DFT results

[PBE] CrTa3Te3Se5, 2D sheet: DOS within ~0.4 eV of EF = 0.354 states/eV per atom, spin polarization near EF = 14.01 %, largest local spin magnetic moment μ_spin = 2.227 μ_B
[PBEsol] ferroelectric lithium metaniobate: a = 5.133 Å, lattice parameter c = 13.81 Å, mass density = 4.673 g cm⁻³, mean distance to the closest neighbouring atom = 1.917 Å, mean interatomic distance between lithium and its 6 nearest neighbouring atoms = 2.144 Å [expt.: a = 5.147, c = 13.856 Å (hexagonal axes), density = 4700 kg/m³, or 4.7 g/cm³ (single crystal, trigonal 3m)]